Within LDA, CoGeNi (#107) is found to have an average DOS within approximately ±0.2 eV of the Fermi level of 0.804 states/eV per atom, a ⟨vF⟩ of 2.714 10⁵ m/s and a maximum atom-resolved spin moment of 0.000 Bohr magnetons.
Within optB88-vdW, InSTeY (#166) is found to have an average DOS within approximately ±0.2 eV of the Fermi level of 0.080 states/eV per atom.